Calculated properties

compound  space group  theory  resistivity times mean free path along worst axis [×10⁻¹⁶ Ω m²]
tetragonal AgBa5In2  I4/mcm  r2SCAN  54.9
orthorhombic Au2Ba6Ga  Fmmm  r²SCAN+rVV10  72.3